Calculations on the reaction Ga(CH3)3(g) → Ga(CH3)2* + CH3* (dissociative adsorption; Ga(CH3)2 goes to the As atom and CH3 to the Ga atom) at two bonded surface atoms (bare Ga and bare As) on clean GaAs(110) (1.35 nm² cell) with r2SCAN+rVV10 yield a Ga–As distance for the bond formed in the reaction, in the product of 2.43 Å and a C–Ga distance for the bond formed in the reaction, in the product of 1.97 Å.